DFT-HSE06 run on wurtzite CdSe in P6₃mc, #186, gold in an interstitial position finished: d_NN(Au–Se) at q = +1 = 2.40 Å
DFT-HSE06 run on MgZn3Se4 in P-43m, Au on Mg's site, an ordered alloy finished: d_NN(Au–Se) at q = +1 = 2.49 Å, gold displacement from the lattice site in the +1 charge state = 0.24 Å, d_NN(Au–Se) at q = 0 = 2.54 Å, gold displacement from the lattice site in the 0 charge state = 0.06 Å, d_NN(Au–Se) at q = -1 = 2.55 Å, gold displacement from the lattice site in the -1 charge state = 0.03 Å